Computed values

| Formula | Symmetry | System | Functional | Remark | Result |
|---|---|---|---|---|---|
| GeSi9 | I-4 | - | GFN1-xTB (tight binding) | - | average volume per atom 22 Å3/atom |
| NiCu2Al3 | P4/mmm | - | PET-OMat-S (machine-learned potential) | - | B0 132 GPa |
| Se8SiTi3 | #12 | - | DFT-LDA | doubtful: it includes the strain energy of another functional's geometry | E_form -0.8 eV per atom |
| NbW2HfSe8 | Pmm2 | - | r2SCAN+rVV10 | - | density of states N(E) averaged over approximately EF ± 0.4 eV 0.455 states/eV per atom |
| Co3PtSi4 | #146 | - | DFT (PBEsol) | - | density 8.763 g/cm3; average nearest-neighbour interatomic distance 2.342 Å; lattice parameter a 6.350 Å; c lattice constant 7.883 Å; average of the 13 shortest interatomic distances from the Pt site 2.611 Å |
| K2NiF4-type O4RuSr2 | - | biaxially strained by +1% in the (100) plane | DFT (PBE) | - | density of states N(E) averaged over approximately EF ± 0.2 eV 0.500 states/eV per atom; degree of spin polarisation around EF 6.42 %; ΔE vs. the undeformed cell 1.689 meV atom⁻¹; mean in-plane normal stress in the tension-positive convention 1.954 GPa |
| α-PbO2-type SnO2 | Pbcn | -2.25% uniaxial strain along [100], other dimensions held | r2SCAN meta-GGA | - | ΔE vs. the undeformed cell 5.297 meV atom⁻¹; uniaxial normal stress (compression negative) -6.397 GPa |
| GeSe | - | sheet, +1% biaxial strain in its plane | DFT (PBE) | - | minimum optical phonon frequency ω_min at the Γ point (imaginary modes negative) 71.83 cm⁻¹ |